DFT results

| formula | functional | remark | result |
|---|---|---|---|
| NH$_3$ adsorbed on the Al/Ru termination of RuAl(110) | optB88-vdW//rev-vdW-DF2 | the same calculation in rev-vdW-DF2 missed its lab check on binding energies | harmonic free energy of adsorption at 10 Pa and 200 °C 0.07 eV; harmonic free energy of adsorption at 10 Pa and 300 °C 0.28 eV; harmonic free energy of adsorption at 10 Pa and 400 °C 0.49 eV |
| AlCp adsorbed on Al-terminated D023-ZrAl3(110) | rev-vdW-DF2 | this method missed its lab check on binding energies | harmonic free energy of adsorption at 10 Pa and 200 °C -0.57 eV; harmonic free energy of adsorption at 10 Pa and 300 °C -0.33 eV; harmonic free energy of adsorption at 10 Pa and 400 °C -0.09 eV |
| AlH2Cp adsorbed on Al/Cu-terminated η2-CuAl(001) (axes b < c < a) | rev-vdW-DF2 | this method missed its lab check on binding energies | harmonic free energy of adsorption at 10 Pa and 200 °C -0.79 eV; harmonic free energy of adsorption at 10 Pa and 300 °C -0.52 eV; harmonic free energy of adsorption at 10 Pa and 400 °C -0.25 eV |
| CF$_2$CCHC(CF$_2$)OH adsorbate on Al/Cu-terminated θ-phase CuAl$_2$(101) | r2SCAN+rVV10//rev-vdW-DF2 | the same calculation in rev-vdW-DF2 missed its lab check on binding energies | harmonic free energy of adsorption at 10 Pa and 200 °C -1.21 eV; harmonic free energy of adsorption at 10 Pa and 300 °C -0.90 eV; harmonic free energy of adsorption at 10 Pa and 400 °C -0.59 eV |
| CO adsorbed on Si-terminated HfSi(210) (axes b < c < a) | RPBE//rev-vdW-DF2 | the same calculation in rev-vdW-DF2 missed its lab check on binding energies | harmonic free energy of adsorption at 10 Pa and 200 °C 0.37 eV; harmonic free energy of adsorption at 10 Pa and 300 °C 0.62 eV; harmonic free energy of adsorption at 10 Pa and 400 °C 0.86 eV |
| SiBr2 adsorbed on Sc/Si-terminated ScSi(010) (axes c < a < b) | r2SCAN+rVV10//rev-vdW-DF2 | the same calculation in rev-vdW-DF2 missed its lab check on binding energies | harmonic free energy of adsorption at 10 Pa and 200 °C -2.36 eV; harmonic free energy of adsorption at 10 Pa and 300 °C -2.11 eV; harmonic free energy of adsorption at 10 Pa and 400 °C -1.86 eV |
| Al(C2H5)2Cl adsorbed on Al/Sc-terminated Al3Sc(111) | r2SCAN+rVV10//rev-vdW-DF2 | the same calculation in rev-vdW-DF2 missed its lab check on binding energies | harmonic free energy of adsorption at 10 Pa and 300 °C -0.16 eV; harmonic free energy of adsorption at 10 Pa and 400 °C 0.11 eV |
| CH$_3$N(CH$_3$)CH$_2$CHNCH$_3$ surface species on a Ni$_2$Al$_3$(10-11) slab with aluminum termination | r2SCAN+rVV10//rev-vdW-DF2 | the same calculation in rev-vdW-DF2 missed its lab check on binding energies | harmonic free energy of adsorption at 10 Pa and 200 °C -1.68 eV; harmonic free energy of adsorption at 10 Pa and 300 °C -1.36 eV; harmonic free energy of adsorption at 10 Pa and 400 °C -1.04 eV |
| cyclo[C(CH3)CH2CH2CH2CH] adsorbed on Hf/N-terminated HfN(100) | optB88-vdW//rev-vdW-DF2 | the same calculation in rev-vdW-DF2 missed its lab check on binding energies | harmonic free energy of adsorption at 10 Pa and 200 °C 0.05 eV; harmonic free energy of adsorption at 10 Pa and 300 °C 0.33 eV; harmonic free energy of adsorption at 10 Pa and 400 °C 0.61 eV |
| CH$_2$F$_2$_ads on rhodium (100) | rev-vdW-DF2 | this method missed its lab check on binding energies | harmonic free energy of adsorption at 10 Pa and 200 °C 0.83 eV; harmonic free energy of adsorption at 10 Pa and 300 °C 1.03 eV; harmonic free energy of adsorption at 10 Pa and 400 °C 1.23 eV |
| AlH2(CH3) adsorbed on Al-terminated NiAl(100) | rev-vdW-DF2 | this method missed its lab check on binding energies | harmonic free energy of adsorption at 10 Pa and 200 °C -1.47 eV; harmonic free energy of adsorption at 10 Pa and 300 °C -1.21 eV; harmonic free energy of adsorption at 10 Pa and 400 °C -0.96 eV |
| [CH3][N]1[SiH]2[N]([CH3])[C]12[CH3] adsorbed on Ni/Si-terminated NiSi(010) (axes b < a < c) | rev-vdW-DF2 | this method missed its lab check on binding energies; a pose with a barely broken bond is lower; some starts fell apart, so it may be short-lived | harmonic free energy of adsorption at 10 Pa and 200 °C -1.56 eV; harmonic free energy of adsorption at 10 Pa and 300 °C -1.20 eV; harmonic free energy of adsorption at 10 Pa and 400 °C -0.86 eV |